amorphous InGaZnO4, O atom (bonded to 2 In and 2 Zn; 3.37 Å from the defect) at interstitial H (charge +1; as a hydroxyl; nearest metals Zn at 2.4 Å, Zn at 2.5 Å, Zn at 2.5 Å, In at 2.7 Å and Ga at 2.9 Å); HSE06 on r²SCAN geometries (remark: such values missed their lab check; a learned potential made the glass); ¹⁷O C_Q 1.23 MHz